We ran r²SCAN on GaRuO4 in P21212 and found that its volume per atom is 10 Å3/atom.
We ran HSEsol on orthorhombic cesium protactinium selenide CsPaSe3 in Cmcm, no. 63 and found that its volume per atom is 33 Å3/atom.
When tetragonal PtCs2I4Cl2 in P42/mnm, no. 136 is calculated with r²SCAN, the volume per atom is 40 Å3/atom.
When triclinic GeWO5 in P-1, no. 2 is calculated with r2SCAN+rVV10, the volume per atom is 11 Å3/atom.
We ran r²SCAN on Ti2AuGa in Pmm2 and found that its volume per atom is 16 Å3/atom.
We ran r²SCAN on hexagonal cadmium gold sulfide Cd2Au2S3 in P-6m2, no. 187 and found that its volume per atom is 25 Å3/atom.
When triclinic scandium indium hafnium sulfide ScInHfS5 in P-1, no. 2 is calculated with r2SCAN+rVV10, the volume per atom is 23 Å3/atom.
When tetragonal GeSeS in I41/acd, no. 142 is calculated with r2SCAN+rVV10, the volume per atom is 26 Å3/atom.
When trigonal ScTa3Fe6Co2 intermetallic in P3m1, no. 156 is calculated with r²SCAN, the volume per atom is 14 Å3/atom.
We ran r²SCAN on ScFeC2 in P63/mmc and found that its volume per atom is 10 Å3/atom.
When monoclinic lutetium magnesium titanium hydride LuMgTiH7 in C2/m, no. 12 is calculated with r2SCAN+rVV10, the volume per atom is 9 Å3/atom.
When orthorhombic zirconium molybdenum oxide ZrMo2O5 in Cmcm, no. 63 is calculated with r²SCAN, the volume per atom is 13 Å3/atom.
We ran r2SCAN+U on orthorhombic copper vanadium oxide CuVO4 in Imma, no. 74 (NM calculation) and found that its volume per atom is 11 Å3/atom.
When hexagonal RhSCl in P63mc, no. 186 is calculated with r²SCAN, the volume per atom is 20 Å3/atom.
When W4Cr in R-3m is calculated with r²SCAN, the volume per atom is 15 Å3/atom.
When orthorhombic yttrium rhodium germanide YRhGe in Pnma, no. 62 is calculated with r2SCAN+rVV10, the volume per atom is 19 Å3/atom.